DFT results

compound & space group & system & functional & remark & result \\
\hline
decomposition of chemisorbed or physisorbed SiF2I to surface-bound SiF2 and I on Si/Ti-terminated Ti5Si3(0001) & - & - & RPBE//rev-vdW-DF2 & not checked against measurements; the program warned about an electronic state & reaction energy with each species adsorbed separately -1.08 eV \\
diamond-cubic Ge & - & lattice vacancy complexed with substitutional Bi (VGe–BiGe), most stable geometry for each charge state & r²SCAN & the spin is unsure & transition level ε(-/2-) measured from the VBM 0.29 eV; pressure coefficient of the (-1/-2) transition level relative to the valence band maximum 5 meV/GPa; ∂(E_CBM − ε(-1/-2))/∂P 42 meV/GPa \\
baddeleyite (ZrO2) & - & Cl replacing O complexed with C replacing O (ClO–CO), most stable geometry for each charge state & HSE & the supercell may bias an open shell's anisotropy; unreliable, as a carrier is only weakly bound; not checked against measurements & thermodynamic transition level ε(-1/-2) relative to the valence band maximum at a hydrostatic volumetric strain of -1.5% 5.054 eV; thermodynamic transition level ε(-1/-2) relative to the valence band maximum at a hydrostatic volumetric strain of +1.5% 5.310 eV; CTL (-1/-2) referenced to the valence band edge, +2% in-plane biaxial strain on (001) 4.855 eV; (-1/-2) charge transition level above the VBM at -1% strain under uniaxial stress along [100] 5.139 eV; (-1/-2) charge transition level above the VBM at +1% strain under uniaxial stress along [100] 5.263 eV \\
bilayer of BiTeBr (Te-Bi-Br from the bottom) sliding from AbC AcB to AbC BaC stacking & - & stacking order: bottom → top, anions: uppercase & optB86b-vdW & not checked against measurements; sensitive to the choice of valence shells & work of separation of the AbC BaC stacked bilayer 17.12 meV/Å²; sliding barrier out of AbC BaC stacking 22.58 meV per unit cell; sliding barrier normalized by interface area, out of AbC BaC stacking 1.433 meV/Å²; sliding barrier out of AbC AcB stacking 18.57 meV per unit cell; τ_max for interlayer sliding out of AbC BaC stacking 293 MPa \\
AlN(10-10), with one NH2 on each top Al and one H on each top N & - & etch step *Al + *NH2 + HBr(g) → *Al-Br + NH3(g) (HBr turning NH2 into NH3; once the site has reacted with 1 HBr), 0.93 nm² cell & r²SCAN+rVV10 & the surface itself has a lower, rearranged form & final-state length of the newly formed Al–Br bond 2.79 Å \\
O vacancy in amorphous In2O3 (in cells of 150 atoms) & - & mean of the values at the individual sites & r²SCAN & a learned potential made the glass; not checked against measurements & lowest vacancy hopping barrier for a single hop in the +2 charge state 0.61 eV \\
HfN(100) surface carrying 7.4 adsorbed fluorine atoms per nm², with no adsorbates beforehand & - & removal of one surface atom as HfF(g), 0.81 nm^2 surface supercell & rev-vdW-DF2//r²SCAN+rVV10 & not checked against measurements; an upper bound; r2SCAN+rVV10's magnetism here may be an artefact & energy of removal at the most favourable site found, using surface ligands where any are needed 7.06 eV \\
the aqueous cleavage of the Si-N bond of Si(CH3)2(NH2)-NHSiH3 (a cluster model of SiCN) by water & - & 3 further explicit waters, in pure water, associative path & ωB97M-V/C-PCM//B3LYP-D4 & this method missed its lab check; rough, as its top isn't a saddle; ωB97M-V's Si-N barriers are far below those from measured etch rates & effective activation Gibbs energy at 25 °C (maximum rise above the lowest preceding minimum, reactants included) 89.4 kJ/mol; lg(k/s⁻¹) per bond from Eyring theory in pure H2O at 25 °C -2.9 \\
amorphous In-Ga-Zn oxide (In:Ga:Zn = 2:1:3) & - & O atom (bonded to 2 In and 2 Zn; 3.93 Å from the defect) at an O vacancy (charge +2; the missing O was bonded to 2 In and 1 Zn; nearest metals Zn at 2.3 Å, In at 2.3 Å, In at 2.8 Å, In at 3.1 Å and In at 3.2 Å) & HSE06 on r²SCAN geometries & such values missed their lab check; a learned potential made the glass & C_Q(¹⁷O) 3.43 MHz \\
alpha-Al2O3 & R-3c & Co migration by the interstitial mechanism, path: the lowest for long-range travel along one line, charge +3 & r²SCAN & a change of spin could lower the barrier; the supercell may bias an open shell's anisotropy; a doubtful electronic state; not checked against measurements & ΔP_min, lowest principal value of the transition-state elastic dipole tensor less the orientational average of the ground-state one (P > 0 for expansion) 7.0 eV; intermediate principal component of the activation elastic dipole, saddle point minus orientation-averaged ground state (positive if it expands the crystal) 9.5 eV; largest principal value of the saddle-point elastic dipole tensor relative to the orientationally averaged ground-state dipole tensor (positive for lattice expansion) 10.9 eV \\
InAlP2 & P-4m2 & Zr on In's site & HSE & less sure for a partly filled d or f shell; a lower state may be missing; a charge may not be stable; this method missed its lab check & transition level ε(0/-) measured from the VBM 2.26 eV; transition level ε(0/-) measured down from the CBM 0.01 eV \\
free-standing rutile (P42/mnm) SnO2(110) slab with 6 cation layers & - & 2×1 surface cell, no adsorbates & one-shot HSE06 on r²SCAN+rVV10 orbitals and geometries & not checked against measurements & surface energy per unit area (mean of both faces) 1.24 J m-2; energy with the rutile-structured bulk (P42/mnm) taken as zero 276.4 meV per cation \\